DFT results

* adsorbate-free Ru (0001) facet, surface Ru atom (bonded to 9 Ru, and to C of the adsorbate; level with the adsorbate-free surface's top heavy atom; one of 3 alike) beside reacted Hf(MeCp)2Me(OMe) (split into C13H17HfO (on Ru) and CH3 (on Ru)), at a coverage of 0.63/nm²: RPBE ΔSCF on r2SCAN+rVV10 geometries (remark: its lab check passed, but had no case like this; other products may be lower) binding energy of the Ru 3d5/2 photoemission line (zero at the Fermi level, calibrated using one measured line) 279.71 eV, Ru 3d5/2 CLS relative to the substrate component -0.29 eV